DFT results

Within HISS, an O vacancy with added N near the interface of amorphous SiO2 on amorphous InGaZnO4 (0.8 Å into the amorphous InGaZnO4 from interface 1) (remark: one site in one model; a metastable level in HSE06; the glass itself may hold the carrier; includes a wider rearrangement of the stack; the same calculation in HSE06 missed its lab check) is found to have an ε(+3/+2) − E$_{VBM}$, a-InGaZnO$_{4}$ of 2.95 eV and an ε(+2/+1) − E$_{VBM}$, a-InGaZnO$_{4}$ of 2.58 eV.